{"compound": "pyridine adsorbed on bare TiN(100)", "system": "associative (non-dissociative) adsorption at 0.86 nm⁻²", "method": "r2SCAN+rVV10", "E_def(surface) [eV]": 1.18, "deformation energy of the adsorbate [eV]": 1.52, "interaction energy of the deformed adsorbate and surface [eV]": -4.04, "E_c^nl contribution to E_ads [eV]": -0.54}
{"compound": "SiH3F adsorbed on Si-terminated PtSi(011) (axes b < a < c)", "method": "rev-vdW-DF2", "zero-point energy change on adsorption (ΔZPE) [eV]": 0.02, "net Bader charge of the adsorbate [e]": -0.04, "ΔΦ upon adsorption (1 adsorbate per 1.58 nm²) [eV]": 0.25, "highest harmonic wavenumber of the adsorbate [cm^-1]": 2170}
{"compound": "Si(100)-(2×1), with one H on each dimer atom", "system": "etch step (*Si)2(*SiH)SiH + HBr(g) → (*Si)2SiHBr + *SiH2 (HBr breaking the Si-Si dimer bond), 1.18 nm² cell", "method": "r2SCAN+rVV10", "zero-point energy contribution to the activation energy from the adsorbed state [eV]": -0.02, "zero-point contribution to the energy of the transition state above the separated reactants [eV]": -0.01, "zero-point energy correction to the pre-reaction adsorption energy [eV]": 0.01, "ΔZPE of reaction (separated reactants → product) [eV]": 0.08}
{"compound": "ZnGaInO4", "space_group": "#10", "system": "point defect Ag(Ga), cation-ordered cell, M = 1 μB at charge -1, M = 0 μB at charge -2", "method": "r2SCAN", "remark": "one charge would lose its carrier to a band; from an extrapolated curve; such barriers missed their lab check, and real ones can be far lower", "classical hole capture barrier at charge -2 from the configuration coordinate diagram [eV]": 0.23}